Computed values

ZnCr3O(PO4)3 (P21/m)
functional: r2SCAN+U
nearest neighbours (P–O): 1.49 Å
nearest neighbours (Cr–O): 1.89 Å
nearest neighbours (Zn–O): 1.97 Å